Simulation summary

At the r2SCAN+D3(BJ) level, the (100) GaIn4P4As surface (space group Imm2, no. 44) (8.2 Å slab) shows a theoretical band gap of 1.39 eV.
According to MACE-MPA-0 (machine-learned potential), Mo2VTi2 (space group R-3m, no. 166) has a G_Hill of 41.90 GPa, an isotropic Young's modulus in the Voigt–Reuss–Hill (VRH) scheme of 115.5 GPa, a C11 of 211.7 GPa, a C12 of 115.1 GPa, a C13 of 136.9 GPa and a C33 of 231.2 GPa.
At the DFT-PBEsol level, ZrCu2F8 (space group I422, no. 97) shows a hole eff. mass (directional harmonic avg.) of 2.342 mₑ, a G_Hill of 24.84 GPa, an isotropic Young's modulus in the Voigt–Reuss–Hill (VRH) scheme of 63.27 GPa, a C11 of 45.92 GPa, a C12 of 29.35 GPa and a C13 of 42.86 GPa.
At the DFT-PBEsol level, In replacing Pb (In_Pb) (site 2 of 3) in Pb4Se3Te (space group Imm2, no. 44) (1/16 substitution) shows a substitution energy E_sub of 0.38 eV.
According to hybrid DFT (HSE06), the (10-11) surface of Au3Al2 (space group R-3m) (10.5 Å film) has a density of states N(E) averaged over approximately EF ± 0.2 eV of 0.281 states/eV per atom.
At the HISS level, the (110) Pt5V4Nb surface (space group P4/mmm, no. 123) (7.6 Å slab) shows a density of states N(E) averaged over approximately EF ± 0.2 eV of 0.735 states/eV per atom.
At the HSE06@PBE level, an atomically thin sheet of BiSbTe2Se shows a theoretical band gap of 1.06 eV.
According to DFT-PBEsol, the (100) Rh2NdB2C surface (space group I4/mmm, no. 139) (3.8 Å slab) has a total magnetic moment per atom of 0.52 Bohr magnetons per atom.
At the SevenNet-0 (machine-learned potential) level, the (100) surface of FeCoPt (space group Imm2) (3.9 Å film) shows a surface energy of 2.24 J/m².
According to HISS, a neutral missing S atom (V_S) (site 1 of 8) in NbZrHf2S8 (space group Pm, no. 6) (periodic cell with 24 atoms) has a density of states N(E) averaged over approximately EF ± 0.4 eV of 0.258 states/eV per atom.
According to DFT (r2SCAN), the (11-20) surface of CsKNa2Te2 (space group P-3m1) (10.7 Å film) has a surface energy of 0.31 J/m².
At the DFT-PBEsol level, a neutral missing Cu atom (V_Cu) (site 1 of 2) in Cu3Pd2 (space group C2/m, no. 12) (periodic cell with 30 atoms) shows a density of states N(E) averaged over approximately EF ± 0.4 eV of 0.492 states/eV per atom.
According to WC, the (001) NiIr2 surface (space group I4/mmm, no. 139) (21.6 Å slab) (remark: doubtful: it includes the strain energy of another functional's geometry) has a surface energy of 3.35 J/m².
According to OFR2, Pd replacing Sb (Pd_Sb) in SnSb2Te4 (space group R-3m, no. 166) (1/8 substitution) (remark: doubtful: it includes the strain energy of another functional's geometry) has a substitution energy E_sub of 0.33 eV.
According to DFT-PBEsol, InAl2Fe3Co6 (space group Immm, no. 71) has a density of states N(E) averaged over approximately EF ± 0.4 eV of 0.496 states/eV per atom, a spin polarization near the Fermi level of -10.86 %, a G_Hill of 94.34 GPa, an isotropic Young's modulus in the Voigt–Reuss–Hill (VRH) scheme of 244.8 GPa, a max. atomic spin moment ms of 2.784 Bohr magnetons and an E_mix (ref. Co2FeAl and Co2FeIn, both Fm-3m) of 9.560 meV/atom.
According to DFT-PBEsol, NaK3H4 (space group Pm-3m, no. 221) (remark: doubtful: the cell and its end members may not have kept one structure) has an E_mix (ref. KH and NaH, both Fm-3m) of 32.93 meV/atom.